{"formula": "CaGeN2(001) (I-42d) on top of TlCl(100) (Pm-3m)", "xc": "r2SCAN+rVV10", "work of interfacial separation [J/m^2]": 0.622, "shortest nearest-neighbour distance across the interface [angstrom]": 2.34, "interface dipole potential step ΔV [eV]": 0.714}
{"formula": "TiN(100) (Fm-3m) on top of Nd2O2Te(103) (I4/mmm)", "xc": "r2SCAN+rVV10", "remark": "this method failed a lab check: work of separation", "work of interfacial separation [J/m^2]": 0.964}
{"formula": "F-43m BAs(111)B on R-3m RbLuS2(0001)", "xc": "r2SCAN+rVV10 with HSE06 band edges", "VBO (BAs − RbLuS2) [eV]": 0.463, "CBO (BAs − RbLuS2) [eV]": -1.02}
{"formula": "Pt(111) (Fm-3m) on top of Pd4Se(001) (P-42_1c), fit 4", "xc": "r2SCAN+rVV10", "work of interfacial separation [J/m^2]": 3.29, "shortest nearest-neighbour distance across the interface [angstrom]": 2.56, "contact potential Vc [eV]": 0.906}
{"formula": "Pt(111) (Fm-3m) on top of BaPdS2(110) (Cmcm)", "xc": "r2SCAN+rVV10", "remark": "this method failed a lab check: work of separation", "work of interfacial separation [J/m^2]": 1.32}
{"formula": "Fm-3m SrO(100) on P3121 Te(10-10)", "xc": "r2SCAN+rVV10 with HSE06 band edges", "VBO (SrO − Te) [eV]": -1.69, "CBO (SrO − Te) [eV]": 2.67}
{"formula": "MoSeTe/PtTeSe vdW heterojunction", "xc": "r2SCAN+rVV10", "binding energy per unit area [meV Å⁻²]": 16.6, "interlayer separation [angstrom]": 3.62, "potential step due to the interface dipole [eV]": -0.309}
{"formula": "MgSe1−xTex (x = 0.5625)–InP1−xSbx (x = 0.4375) heterointerface grown on InAs(110)", "xc": "HSE06 with spin–orbit coupling", "remark": "this method failed a lab check: barrier for electrons", "CBO (InP0.5625Sb0.4375 − MgSe0.4375Te0.5625) [eV]": -1.04}
{"formula": "Bi2Te3(0001) (R-3m) on top of BaO2H2(001) (P2_1/c)", "xc": "r2SCAN+rVV10", "work of interfacial separation [J/m^2]": 0.252, "shortest nearest-neighbour distance across the interface [angstrom]": 3.22, "interface dipole potential step ΔV [eV]": 0.393}
{"formula": "YSi2(001) (I4_1/amd) deposited on ZrO2(001) (P4_2/nmc)", "xc": "r2SCAN+rVV10 with HSE06 band edges", "remark": "this method failed a lab check: a barrier's change between two metals on one substrate", "n-SBH [eV]": 1.02, "p-SBH [eV]": 4.67}
{"formula": "Fm-3m CoSi2(111) on R-3m Sb2Te2Se(0001), fit 2", "xc": "r2SCAN+rVV10", "shortest nearest-neighbour distance across the interface [angstrom]": 2.89, "interface dipole potential step ΔV [eV]": 0.621}
{"formula": "LiI(100) (Fm-3m)/SrZrO3(100) (Pm-3m) interface", "xc": "r2SCAN+rVV10 with HSE06 band edges", "VBO (LiI − SrZrO3) [eV]": 2.00, "CBO (LiI − SrZrO3) [eV]": 2.12}
{"formula": "Ca3SnO(110) (Pm-3m)/BeTe(110) (F-43m) interface", "xc": "r2SCAN+rVV10 with HSE06 band edges", "VBO (Ca3SnO − BeTe) [eV]": 1.47, "CBO (Ca3SnO − BeTe) [eV]": -0.676}
{"formula": "interface between MoSi2 and ZnS(110)", "xc": "r2SCAN with HSE06 band edges", "remark": "this method failed a lab check: a barrier's change between two contacts on one III–V crystal; this method failed a lab check: a barrier's change between two nitrides or other such compounds on Si or Ge", "n-SBH [eV]": 1.53, "p-SBH [eV]": 1.83}
{"formula": "PtSSe/WTe2 vdW heterojunction", "xc": "r2SCAN+rVV10", "binding energy per unit area [meV Å⁻²]": 15.9, "interlayer separation [angstrom]": 3.70, "potential step due to the interface dipole [eV]": 0.119}
{"formula": "InTaO4(110) (P2/c)/SiC(110) (F-43m) interface", "xc": "r2SCAN+rVV10 with HSE06 band edges", "VBO (InTaO4 − SiC) [eV]": -2.25, "CBO (InTaO4 − SiC) [eV]": 0.889}
{"formula": "MoO2(100) (P4_2/mnm) on top of InTaO4(010) (P2/c)", "xc": "r2SCAN+rVV10", "remark": "this method failed a lab check: work of separation", "work of interfacial separation [J/m^2]": 1.19}
{"formula": "BaPd(010) (Cmcm) deposited on WS2(0001) (P6_3/mmc)", "xc": "r2SCAN+rVV10 with HSE06 band edges", "remark": "this method failed a lab check: a barrier's change between two metals on one substrate", "n-SBH [eV]": 0.396, "p-SBH [eV]": 1.11}
{"formula": "CuZn(110) in contact with scheelite-type PbWO4(101)", "xc": "r2SCAN+rVV10", "remark": "this method failed a lab check: a work of adhesion's change between two substrates", "work of separation (WoS) [J/m^2]": 0.460, "interfacial work of adhesion (bounded above by 2γ of the metal) [J/m^2]": 0.465, "contact angle θ [°]": 135}
{"formula": "LiI(111) (Fm-3m) on top of CaTiSiO5(100) (P2_1/c)", "xc": "r2SCAN+rVV10", "work of interfacial separation [J/m^2]": 0.588, "shortest nearest-neighbour distance across the interface [angstrom]": 1.83, "interface dipole potential step ΔV [eV]": -0.231}
{"formula": "CaO3", "sg": "Aea2, no. 41", "xc": "r2SCAN+rVV10", "modulus of rigidity [GPa]": 30, "Young's modulus E [GPa]": 80}
{"formula": "Ta(100) (Im-3m) deposited on CaTe(100) (Fm-3m)", "xc": "r2SCAN+rVV10 with HSE06 band edges", "remark": "this method failed a lab check: a barrier's change between two metals on one substrate", "n-SBH [eV]": 0.121, "p-SBH [eV]": 1.90}
{"formula": "In(101)/monolayer antimonene junction", "xc": "r2SCAN+rVV10", "Wad (unrelaxed) [J/m^2]": 0.481, "interface distance d [angstrom]": 3.03, "WF of the contact [eV]": 3.90, "vacuum-level shift ΔE_vac upon sheet adsorption [eV]": 0.129}
{"formula": "Pd3Hf on amorphous Al2O3", "xc": "DFT-r2SCAN", "remark": "a learned potential made the glass", "Φm of the separated electrode [eV]": 4.25, "W_sep (unrelaxed) [J/m^2]": 1.52}